Simulation summary

PdS2O5 in Cmcm, #63 was studied in r²SCAN+rVV10, where its m_e* equals 2.00 m_0.

Ba2NpS4 in Pbam, #55 was studied in r²SCAN+rVV10, where its valence-band effective DOS at room temperature equals 6.7e+20 cm^-3, its energy offset ΔE to the next same-spin valence band equals 0.00 eV and its depth of the opposite-spin valence-band top below the VBM equals 0.75 eV.

Within r2SCAN, Ca2Pd3In in R-3m, #166 is found to have an average volume of calcium atoms by Bader partitioning of 14.2 Å3, an average volume of palladium atoms by Bader partitioning of 23.9 Å3 and an average volume of indium atoms by Bader partitioning of 21.4 Å3.

NiRhO4 in Cmmm, #65 was studied in r²SCAN+U, where its electric field gradient V_zz at Ni equals 0.52 ×10²¹ V/m², its asymmetry parameter η of the Ni EFG tensor equals 0.04, its modulus of the nickel nuclear quadrupole coupling e²Qq/h equals 2.05 MHz, its highest Ni NQR frequency equals 1.03 MHz, its electric field gradient V_zz at Rh equals -6.42 ×10²¹ V/m² and its asymmetry parameter η of the Rh EFG tensor equals 0.45.

Within r2SCAN, YRuIrGa2 in I-4m2, #119 is found to have a lightness in the CIE L*a*b* color space of 76, an a* of 0.00, a CIELAB yellow-blue coordinate b* of 6 and a CIELAB chroma C* of 6.

BaAl2P2 in P21/c, #14 was studied in r²SCAN shifted to the HSE06 gap, where its n_∞ equals 3.08, its ion-clamped dielectric constant equals 9.46, its refractive index at 589 nm equals 3.78, its Δn (long-wavelength limit) equals 0.135, its birefringence (λ = 589 nm) equals 0.362 and its optical absorption edge at 1 μm⁻¹ (direct transitions only) equals 1.74 eV.

BaBi2 in C2/m, #12 was studied in r²SCAN+rVV10, where its average volume of barium atoms by Bader partitioning equals 31.1 Å3 and its average volume of bismuth atoms by Bader partitioning equals 43.1 Å3.

Within r2SCAN, CrFeP2 in Pmn21 is found to have a formation energy per atom of -0.5 eV per atom.

ScZrFe2Si2C in Cm, #8 was studied in r2SCAN, where its atomic volume equals 14 A^3/atom.

Within r2SCAN, Cu10Si3 in P63/m is found to have an average QTAIM charge of Cu of -0.01 e and an average QTAIM charge of Si of 0.04 e.

Within r2SCAN, Ni4Rh in I4/m, #87 is found to have a d ln M/d ln V of 0.76 and an inverse volume compressibility of 224 GPa.

Pd3Pt2Zn3 in Immm, #71 was studied in r2SCAN, where its elastic stiffness C11 equals 192 GPa, its elastic stiffness C12 equals 165 GPa, its elastic stiffness C13 equals 173 GPa, its elastic stiffness C22 equals 245 GPa, its elastic stiffness C23 equals 140 GPa and its elastic stiffness C33 equals 221 GPa.